## OH-terminated α-cristobalite SiO₂(101) bearing 4.9 single Si–OH groups per square nanometer, surface O atom (bonded to Si, and to W of the adsorbate; level with the adsorbate-free surface's top heavy atom) beside the adsorbed product of the step O-WF5* + N2H4 → O-WF4(NHNH2)* + HF (earlier: WF6 binds at O-H and loses F as HF), coverage 0.61 per nm²
r²SCAN+rVV10 results
remark: the product may have lower forms
bonded O–Si distance: 1.62 Å
length of the O-W bond to the adsorbed species: 1.86 Å